Simulation summary

YZrNi2Si2 [P-6m2] was studied in r²SCAN, where its phonon-limited resistivity at 300 K equals 30.6 μΩ cm.